DFT results

Crystal  Space group  System  Method  Remark  Result
VZrTe4  P2/m  -  TM  -  total magnetic moment per atom 0.23 μB/atom
Bi2Sr2O2Te3  C2/m  neutral V_{O}, 27-site supercell  GW (G0W0 from PBEsol)  -  calculated largest gap near E_F 1.019 eV; calculated E_LUMO − E_HOMO 1.019 eV
PtSnS3Te  P3m1  Br_{S} (site 2 of 3), 1/12 substitution  r2SCAN+rVV10  -  electronic density of states near the Fermi level (within about 0.4 eV) 0.409 states/eV per atom
Ag2CaGeF8  Cmmm  (010) surface plane, 11.4 Å thick film  MS-B86bl  -  conduction band minimum below the vacuum level 3.85 eV
Al3Cu2IrY3  P-62m  -  DFT-HSE06  -  electronic density of states near the Fermi level (within about 0.4 eV) 0.639 states/eV per atom
Zr6HfSc  Amm2  Nb_{Hf}, 1/4 substitution  DFT-PBEsol  -  electronic density of states near the Fermi level (within about 0.4 eV) 1.035 states/eV per atom
PbInRu  Imma  -  DFT-PBEsol  doubtful: the cell and its end members may not have kept one structure  mixing energy relative to RuIn2 and RuPb2 in the P4/mmm structure 22.88 meV per atom
cobalt distannide  -  thin film exposing the (100) face, approx. thickness 13 Å, Zr instead of the outermost Sn  DFT-HSE06  -  work function Φ 3.00 eV
Ru2Si  -  thin film exposing the (010) face, approx. thickness 8 Å, W instead of the outermost Ru  DFT-HSE06  -  work function Φ 4.68 eV
Ni5As  C2/m  (110) surface, 8.1 Å film  DFT-HSE06  doubtful: it includes the strain energy of another functional's geometry  surface energy 1.71 J/m²
ZrHfGe2As2  P4mm  Si_{As} (5-fold site), 1/8 substitution  r2SCAN+rVV10+SOC  -  electronic density of states near the Fermi level (within about 0.4 eV) 0.319 states/eV per atom
NiPt3Fe4  C2/m  -  optPBE-vdW  -  electronic density of states near the Fermi level (within about 0.4 eV) 0.815 states/eV per atom; spin polarization near the Fermi level -25.82 %; max. atomic spin moment m_s 2.764 Bohr magnetons